GGA-PBEsol run on intermetallic Rh₂CdIn₃ [Fmmm, orthorhombic] finished: atomic volume = 21 Å^3/atom